DFT results

## strontium carbide-I, -4.5% equibiaxial strain in (001)
LAK results
energy relative to the unstrained cell: 35.85 meV/atom
mean in-plane stress, positive in tension: -7.164 GPa

## CuNb2Sb3 (P-4m2), [001] axis strained uniaxially by -0.75%
r²SCAN+SOC results
volume: 19.8 Å³ per atom

## PdNiAs (P-62m)
TM results
volume: 13.5 Å³ per atom

## LaNiSc2 (P4/mmm)
BEEF-vdW results
density of states within about 0.2 eV of the Fermi level: 1.224 states/eV per atom
mean Fermi velocity: 2.888 10⁵ m/s

## ordered Mg0.5Zn0.5GeP2 (I-4), lattice fixed to that of MgCdGe2P4
r2SCAN meta-GGA results
calculated band gap: 1.28 eV

## Ba2PbSe4Sr (P2/m)
r2SCAN meta-GGA results
lowest optical phonon at the zone centre (negative if imaginary): 32.00 cm⁻¹
mean electronic relative permittivity: 5.980
long-wavelength refractive index (mean over directions): 2.445

## Al4BSb5 (R3m)
rev-vdW-DF2 results
density of states within about 0.2 eV of the Fermi level: 0.038 states/eV per atom

## CrZr7 (Cmmm), lattice fixed to that of Ta7Cr
r2SCAN meta-GGA results
lowest optical phonon at the zone centre (negative if imaginary): 64.23 cm⁻¹

## Li2TaNbO6 (Imm2)
r2SCAN meta-GGA results
mean electron mass: 0.59 electron masses

## CaAg2SiTe4 (I-42m)
GGA-PBEsol results
mean electron mass: 0.16 electron masses

## Cu2O2Sr (I4_1/amd), [110] axis strained uniaxially by -1.6%
r²SCAN+D4 results
static permittivity: 13.0

## TaW2Ge6 (C222)
HSE06 hybrid DFT results
calculated band gap: 0.00 eV

## kotulskite (palladium monotelluride) (P6_3/mmc), [0001] axis strained uniaxially by -1.5%
PET-OMat-S (machine-learned potential) results
energy relative to the unstrained cell: 1.404 meV/atom
uniaxial stress, positive in tension: -1.410 GPa

## PbSnSSe (R3m)
r2SCAN meta-GGA results
lowest optical phonon at the zone centre (negative if imaginary): -43.01 cm⁻¹

## SnZnSe2 (Cm)
GGA-PBEsol results
energy of formation: -0.42 eV per atom

## ordered Cd0.25Zn0.75O (P-4m2), [001] axis strained uniaxially by +1%
HSE06 hybrid DFT results
remark: without LO-TO splitting
top optical phonon: 551 cm⁻¹